Computed values

* amorphous In-Ga-Zn-O (In:Ga:Zn = 3:2:1), O atom (bonded to 2 In, 1 Ga and 1 Zn; 3.15 Å from the defect) at interstitial H (charge -1; as H on metal; nearest metals In at 1.8 Å, In at 1.9 Å, Zn at 3.0 Å, In at 3.2 Å and Ga at 3.2 Å): LAK on r²SCAN geometries (remark: such values missed their lab check; a learned potential made the glass; usually not the lowest form at this charge; includes a lasting rearrangement of the glass) ¹⁷O quadrupolar coupling constant C_Q -2.10 MHz
* clean Si(001)-2×1, band of the antisymmetric B-H stretch of BH2 bonded to Si and Sn (one mode per cell) at the reacting site after the step BH3(g) → BH2* + H* (at the two atoms of one dimer (bare Si and bare Sn)), 2.4 nm² cell: rev-vdW-DF2 (remark: the product may have lower forms) d_avg of the bonds involved in the stretching mode 1.208 angstrom
* zinc blende GaAs in F-43m, No. 216, Be–H defect pair (Be_{Ga}–H_{i}), charge 0, atom: As with 1 Be at 2.23 Å and 3 Ga at 2.45 Å, 2.2 Å from the defect: PBEsol ΔSCF on r²SCAN geometries (remark: such values missed their lab check; one k-point can split like atoms by about 0.3 eV) As 3d BE shift vs. pristine crystal -0.13 eV
* clean ruthenium (10-10) surface, ordered monolayer of the carboxylic acid C13H26O2 (R-COOH → RCOO* + ½ H2, R = dodecyl), molecular coverage 4.36 nm⁻², 1 per periodic cell: rev-vdW-DF2 (remark: this kind of calculation missed its lab check; such changes were mostly too negative) change in work function after coating (Δφ) -1.41 eV
* amorphous HfO2 with 6.7 F per nm², N atom (bonded to 2 C and Hf, and to Hf of the surface; one of 2 alike) of intact adsorbed HfCp(NMe2)3, coverage 0.84 per nm²: r²SCAN ΔSCF on r²SCAN+rVV10 geometries (remark: its lab check passed, but had no case like this; one small patch, and a learned potential made the glass; the surface is metastable, as it has a lower form) BE(N 1s) relative to E_vac of the surface prior to adsorption (single-line experimental calibration) 403.90 eV
* bare W(110) surface, C atom (in C5H13O2Si; bonded to 3 H and O; one of 2 alike) of reacted Si(nPr)(OMe)3 (split into C5H13O2Si (on W) and CH3O (on W)), surface coverage 0.67 nm⁻²: r²SCAN ΔSCF on r²SCAN+rVV10 geometries (remark: not checked against measurements; other products may be lower) core-level C 1s binding-energy shift (relative to C bonded to 3 H and O in gaseous Si(nPr)(OMe)3, a mean over 3 such atoms, after adding the adsorbate-free surface's work function) -0.88 eV, initial-state part of the C 1s shift (relative to C bonded to 3 H and O in gaseous Si(nPr)(OMe)3, a mean over 3 such atoms, after adding the adsorbate-free surface's work function) 1.50 eV, final-state (screening) part of the C 1s shift (relative to C bonded to 3 H and O in gaseous Si(nPr)(OMe)3, a mean over 3 such atoms, after adding the adsorbate-free surface's work function) -2.38 eV
* substrate-free ZrO2 film 3 cation layers thick, cut parallel to the (011) plane of the antipolar Pbca crystal, indices in the a, b, c = 10.1, 5.3, 5.1 Å setting, adsorbate-free: r²SCAN+rVV10 (remark: not checked against measurements; the film left that phase as it relaxed, and what it became depends on the search) half the slab's total excess 2D stress along the 7.32 Å lattice vector (tensile positive) 0.41 N/m
* amorphous Ga-Zn oxide (Ga:Zn = 2:1), Zn atom (bonded to 4 O at 1.87 to 2.14 Å), defect-free, quenched sample 4: HSE06 on r²SCAN geometries (remark: such values missed their lab check; a learned potential made the glass) ⁶⁷Zn quadrupole coupling constant (C_Q) 30.6 MHz